Simulation summary

crystal  space group  system  functional  remark  lattice thermal conductivity κ_L at 300 K for a boundary mean free path of 20 nm [W/(m K)]  lattice thermal conductivity κ_L at 300 K for a boundary mean free path of 100 nm [W/(m K)]  lattice thermal conductivity κ_L at 300 K for a boundary mean free path of 1000 nm [W/(m K)]
wurtzite AlN  P63mc  interstitial Fe, charge +3, 1 unpaired electron, no free-carrier scattering, 1e20 defects/cm³, averaged over directions  r²SCAN + T-matrix and Boltzmann transport  this method missed its lab check on dopants that give free carriers; the defect's scattering is probably a little low; leaves out scattering by the defect's spin or reorientation  25.5  50.5  90.0